First-principles data

YScGaN3 in Cm by PET-OMAD-S (machine-learned potential) → incompressibility 168 GPa
ZrTiN2 in R-3m by CHGNet 0.3.0 (machine-learned potential) → mean atomic volume 10.9 Å^3/atom
W3Mo in C2/m, R-3m order by EAM (force field) → mean atomic volume 15.9 Å^3/atom
Li2MnGeO5 in P4/nmm by PBE+U → magnetic moment 0.00 μB/atom